When LiMgPdSb [F-43m] is calculated with r2SCAN+rVV10, the heat of formation is -0.48 eV per atom.